Calculated properties

SrPbBr4 (C2/m) was studied in r²SCAN+rVV10 shifted to the HSE06 gap, where its refractive index at long wavelengths equals 1.96, its electronic permittivity equals 3.86, its refractive index at 589 nm equals 2.03, its birefringence at long wavelengths equals 0.079, its birefringence at 589 nm equals 0.090 and its Abbe number equals 20.

Within DFT (r2SCAN), orthorhombic Ge2 Ir1 Ni1 (Pmn2_1) is found to have a mean Bader charge (Ni) of -0.03 e, a mean Bader charge (Ir) of -0.79 e and a mean Bader charge (Ge) of 0.41 e.

Within DFT (r2SCAN), rhombohedral Ba3 H6 In2 O18 P6 (R-3) is found to have an electron effective mass of 1.00 electron masses.

monoclinic Er2 Ho1 Te6 Tl3 (C2/m) was studied in r²SCAN+rVV10, where its electron effective mass equals 0.54 electron masses.

Within hybrid DFT (HSE06), triclinic C7H11ClN2O2S (P-1) is found to have a calculated least direct gap of 4.34 eV and a calculated band gap with spin-orbit coupling of 4.31 eV.

rhombohedral Al2 Cu1 Pd4 Y1 (R-3m) was studied in DFT (r2SCAN), where its states at the Fermi level per eV per atom of its element (Y 4d) equals 0.82, its states at the Fermi level per eV per atom of its element (Pd 4d) equals 0.22, its states at the Fermi level per eV per atom of its element (Cu 3d) equals 0.18 and its states at the Fermi level per eV per atom of its element (Al 3p) equals 0.54.

tetragonal Al1 Au4 La2 Si3 (P-4m2) was studied in DFT (r2SCAN), where its mean interband ε2 from 800 to 2500 nm equals 21.

trigonal Br6 Cd1 Mn2 (P-31m) was studied in r²SCAN+U+rVV10, where its electron mass (in the ab plane) equals 0.41 m_e and its electron mass (along c) equals 0.54 m_e.

TiNbAs (Pmmn) was studied in DFT (r2SCAN), where its nearest neighbours (Ti–As) equals 2.55 Å and its nearest neighbours (Nb–Nb) equals 2.68 Å.

tetragonal F1 O3 Ra2 Sc1 (I4mm) was studied in DFT (r2SCAN), where its volume equals 18 Å³ per atom.

orthorhombic Au1 Mg5 Pt6 (Immm) was studied in DFT (r2SCAN), where its states at the Fermi level per eV per atom of its element (Pt 5d) equals 0.22 and its states at the Fermi level per eV per atom of its element (Au 5d) equals 0.11.

Within DFT (r2SCAN), tetragonal Al2 Ga1 Sr1 Zn1 (I4mm) is found to have a bulk modulus of 64 GPa.

Within DFT (r2SCAN), rhombohedral Cr1 Fe3 W2 (R-3m) is found to have a volume of 13 Å³ per atom.

trigonal Au1 Ba6 Pd1 (P-31c) was studied in DFT (r2SCAN), where its magnetic moment equals 0.1 μB per atom.

orthorhombic Ba3 In8 Pd3 (Immm) was studied in DFT (r2SCAN), where its interband ε2 (0.5 eV) equals 41, its interband ε2 (0.75 eV) equals 32, its interband ε2 (1 eV) equals 37, its interband ε2 (1.25 eV) equals 35, its interband ε2 (1.5 eV) equals 26 and its interband ε2 (2 eV) equals 20.

Within r²SCAN+U, orthorhombic Ag1 Co1 O6 Se2 (Pna2_1) is found to have an energy above hull of 12 meV/atom and a density of 5.41 g/cm³.

Within DFT (r2SCAN), hexagonal Ag1 As1 Sr1 (P-62m) is found to have a calculated band gap of 0.0 eV.

Within DFT (r2SCAN), orthorhombic B2 Co1 Mn1 (Amm2) (remark: metallic, and in good metals electrons carry most of the heat) is found to have a bulk over shear modulus of 1.42, a longitudinal sound speed of 8.15 km/s, a transverse sound speed of 4.91 km/s, a mean sound speed of 5.43 km/s, a Debye temperature of 800 K and a minimum lattice thermal conductivity of 2.4 W/(m K).

cubic F12 K1 Rb4 Zn3 (Im-3m) was studied in DFT (r2SCAN), where its nearest neighbours (Zn–F) equals 1.85 Å, its nearest neighbours (K–F) equals 2.41 Å and its nearest neighbours (Rb–F) equals 3.01 Å.

orthorhombic Ag1 Hf1 In1 (Cmcm) was studied in DFT (r2SCAN), where its volume equals 20 Å³ per atom.

Within DFT (r2SCAN), Nb4C2PS (P-6m2) is found to have an absorption of a small sphere in water (400 to 700 nm) of 18 μm²/μm³ and an absorption of a small sphere in water (700 to 1350 nm) of 4.5 μm²/μm³.

orthorhombic Ir1 Ni1 Si2 (Pmm2) was studied in DFT (r2SCAN), where its unscreened plasma energy of free electrons equals 4.80 eV, its least unscreened plasma energy over polarisations equals 3.84 eV, its lowest plasmon equals 22.64 eV, its sunlight absorbed by an opaque piece equals 50 %, its daylight through a 10 nm film equals 22 % and its width of hyperbolic range equals 0.07 eV.

Within DFT (r2SCAN), tetragonal Mg2 Sc3 (P4/mmm) (remark: metallic, and in good metals electrons carry most of the heat) is found to have a bulk over shear modulus of 1.92, a longitudinal sound speed of 5.90 km/s, a transverse sound speed of 3.27 km/s, a mean sound speed of 3.65 km/s, a Debye temperature of 378 K and a minimum lattice thermal conductivity of 0.84 W/(m K).

tetragonal Mg1 O1 Sc1 Zr2 (P4/mmm) was studied in DFT (r2SCAN), where its unscreened plasma energy of free electrons equals 3.48 eV, its least unscreened plasma energy over polarisations equals 3.20 eV, its lowest plasmon equals 8.72 eV, its sunlight absorbed by an opaque piece equals 45 %, its daylight through a 10 nm film equals 27 % and its width of hyperbolic range equals 0.00 eV.